DFT results

anti-K2NiF4-type Ca4Sb2O (under biaxial strain of +0.8% in the (001) plane) was studied in PBE+D3(BJ), where its harmonic mean of the directional hole effective masses equals 0.258 m_0, its E_strained − E_unstrained equals 1.197 meV per atom and its half-trace of the in-plane stress tensor (compression negative) equals 0.934 GPa. Within DFT-PBE, ScInCu2O4 [No. 10] (constrained to the Cu2InAlO4 lattice) is found to have a theoretical lowest direct band-gap energy E_dir of 1.355 eV.